We ran HSE06 on Zr8AgAuIn2 (space group C2/m, no. 12) (+3% biaxial strain in the (001) plane) and found that its average DOS within approximately ±0.4 eV of the Fermi level is 0.815 states/eV per atom and its ⟨σ∥⟩ (tension positive) is -0.794 GPa.

When Ag2Au4In (space group Cm, no. 8) is calculated with optB86b-vdW, the average DOS within approximately ±0.4 eV of the Fermi level is 0.283 states/eV per atom.